Computed values

formula	space group	case	functional	result
rutile GeO2	P42/mnm	interstitial Fe atom	HSE06 hybrid DFT	shortest Fe–O bond length, q = +4 1.75 Å; shortest Fe–O bond length, q = +3 1.80 Å; shortest Fe–O bond length, q = +1 1.84 Å
Pb2ZrTiO6	R3m	Fe incorporated on the Pb sublattice, 3a site, CN = 9 (O), d_avg = 2.77 Å	DD-RSH-CAM	shortest Fe–O bond length, q = -1 2.00 Å; Fe off-site displacement, q = -1 1.19 Å; shortest Fe–O bond length, q = -2 2.01 Å; Fe off-site displacement, q = -2 1.20 Å